monoclinic Zr$_3$Ca$_2$O$_8$ (space group C2/m, #12)
functional: r²SCAN
mass-specific isochoric heat capacity at 298 K: 0.526 J/g·K

monoclinic MgSiAsP (space group Cc, #9)
functional: r²SCAN
mass-specific isochoric heat capacity at 298 K: 0.541 J/g·K

Ba3ThSe7 (space group Imm2)
functional: r2SCAN+rVV10
mass-specific isochoric heat capacity at 298 K: 0.223 J/g·K

C10H10MnN8O6 (space group P-1)
functional: r2SCAN+rVV10
mass-specific isochoric heat capacity at 298 K: 0.924 J/g·K

BaSrTe2 (space group P4/mmm)
functional: r2SCAN+rVV10
mass-specific isochoric heat capacity at 298 K: 0.204 J/g·K

α-AlF$_3$ (space group R$\bar{3}$c, #167)
functional: r²SCAN
mass-specific isochoric heat capacity at 298 K: 0.877 J/g·K

trigonal SrBa$_2$O$_3$ (space group P$\bar{3}$m1, #164)
functional: r²SCAN
mass-specific isochoric heat capacity at 298 K: 0.339 J/g·K

MgMn2S4 (space group P2/m)
functional: r²SCAN
mass-specific isochoric heat capacity at 298 K: 0.598 J/g·K

BaTiN2 (space group #129)
functional: r²SCAN
mass-specific isochoric heat capacity at 298 K: 0.370 J/g·K

LiCdBO3 (space group P-1)
functional: r²SCAN
mass-specific isochoric heat capacity at 298 K: 0.557 J/g·K

barium strontium calcium selenide BaSrCa2Se4 (space group No. 10)
functional: r2SCAN+rVV10
mass-specific isochoric heat capacity at 298 K: 0.310 J/g·K

rhombohedral AlScZn$_3$O$_6$ (space group R3m, #160)
functional: r²SCAN
mass-specific isochoric heat capacity at 298 K: 0.567 J/g·K

rhombohedral CuHPO$_4$ (space group R$\bar{3}$, #148)
functional: r²SCAN
mass-specific isochoric heat capacity at 298 K: 0.657 J/g·K

orthorhombic AgYLa$_2$S$_5$ (space group Cmc2$_1$, #36)
functional: r²SCAN
mass-specific isochoric heat capacity at 298 K: 0.330 J/g·K

diaspore (AlO$_2$H) (space group Pnma, #62)
functional: r²SCAN
mass-specific isochoric heat capacity at 298 K: 0.865 J/g·K

tetragonal BiF$_5$ (space group I4/m, #87)
functional: r2SCAN+rVV10
mass-specific isochoric heat capacity at 298 K: 0.415 J/g·K

orthorhombic GaMgYS$_4$ (space group Imma, #74)
functional: r²SCAN
mass-specific isochoric heat capacity at 298 K: 0.509 J/g·K

BaAg2SiSe4 (space group I222)
functional: r2SCAN+rVV10
mass-specific isochoric heat capacity at 298 K: 0.270 J/g·K

monoclinic VInMnF$_6$ (space group C2, #5)
functional: r2SCAN+U
mass-specific isochoric heat capacity at 298 K: 0.583 J/g·K

orthorhombic Hg$_2$AgPO$_4$ (space group Pbam, #55)
functional: r²SCAN
mass-specific isochoric heat capacity at 298 K: 0.252 J/g·K

tetragonal In$_4$CuAg$_3$Te$_8$ (space group P$\bar{4}$, #81)
functional: r2SCAN+rVV10
mass-specific isochoric heat capacity at 298 K: 0.208 J/g·K

CoIrF6 (space group #148)
functional: r2SCAN+U
mass-specific isochoric heat capacity at 298 K: 0.448 J/g·K

monoclinic Eu$_2$KI$_5$ (space group P2$_1$/c, #14)
functional: r2SCAN+rVV10
mass-specific isochoric heat capacity at 298 K: 0.202 J/g·K

monoclinic SnZnGe$_2$O$_6$ (space group C2/c, #15)
functional: r²SCAN
mass-specific isochoric heat capacity at 298 K: 0.447 J/g·K